DFT results

With vdW-DF2, we obtain for P substituting for O (next to 2 Si) in GeSiN2O (space group Cm) (1 in 6) a net magnetic moment of the simulation cell (spin only) of 1 Bohr magnetons and a largest on-site spin moment of 0.676 Bohr magnetons.